carbon substituting for nitrogen at the 180-degree domain wall on (21-30) in wurtzite AlN, an IDB* with a kink every 2½ cells, whose step moves those kinks, charge -1, one defect per 82 Å² of wall by r2SCAN+rVV10 → shortest bond of C (at its best place at the wall) 1.87 Å, Bader charge of C (at its best place at the wall) -3.10 e, shortest bond of C (in its preferred domain) 1.89 Å, Bader charge of C (in its preferred domain) -3.09 e